When LiPdPt6 (Fm-3m) is calculated with r2SCAN, the bulk modulus K is 230 GPa. We ran r2SCAN on Fe₁₃Pt₃ (Amm2) and found that its bulk modulus K is 192 GPa. When ZrW₇Si₁₆O₄₈ (C2) is calculated with r²SCAN+U, the bulk modulus K is 108 GPa. We ran r2SCAN on PuAl2Ge (P4/mmm) and found that its bulk modulus K is 82 GPa. When FeGa15Si16O48 (P31m) is calculated with r2SCAN, the bulk modulus K is 156 GPa. When Y₂Zn₃Ge (Pmc2₁) is calculated with r2SCAN, the bulk modulus K is 81 GPa. We ran r²SCAN+U on MgNiSiO₄ olivine and found that its bulk modulus K is 143 GPa. We ran r²SCAN+rVV10 on α-NaVO3 (C2/c) and found that its bulk modulus K is 37 GPa. We ran r²SCAN+rVV10 on L10 NbIr and found that its bulk modulus K is 283 GPa. Experiment gives NbIr (P4/mmm) a bulk modulus of 301 GPa (CuAu type). We ran r²SCAN+rVV10 on 6H-perovskite Ba₃MgSb₂O₉ and found that its bulk modulus K is 116 GPa. When Sc₂InS (P6₃/mmc) is calculated with r2SCAN, the bulk modulus K is 82 GPa. When CuV₂O₆ (P1̄) is calculated with r²SCAN+U, the bulk modulus K is 42 GPa. We ran r2SCAN on KIr₂O₆ (P3̄1m) and found that its bulk modulus K is 59 GPa. When LaRuSb2 (P4/nmm) is calculated with r²SCAN+rVV10, the bulk modulus K is 84 GPa. When MgP₄ (P2₁/c) is calculated with r²SCAN+rVV10, the bulk modulus K is 66 GPa. We ran r²SCAN+rVV10 on CuC₃N₇H₄ (P1̄) and found that its bulk modulus K is 19 GPa. We ran r2SCAN on LaNi₃B (Imma) and found that its bulk modulus K is 127 GPa. When K₆Co₂O₇ (P2₁/c) is calculated with r²SCAN+U, the bulk modulus K is 39 GPa. We ran r2SCAN on hexagonal Laves phase HoOs₂ and found that its bulk modulus K is 231 GPa. We ran r2SCAN on Fe₃Ni₂N (P4₁32) and found that its bulk modulus K is 214 GPa. When Ti3V2N3 (I4/mmm) is calculated with r2SCAN, the bulk modulus K is 261 GPa. When Ca₂Co₃O₈ (C2/m) is calculated with r2SCAN, the bulk modulus K is 152 GPa. When TbAg4Cd (F-43m) is calculated with r2SCAN, the bulk modulus K is 92 GPa. When Sc₄TiN₅ (R3̄m) is calculated with r²SCAN+rVV10, the bulk modulus K is 233 GPa.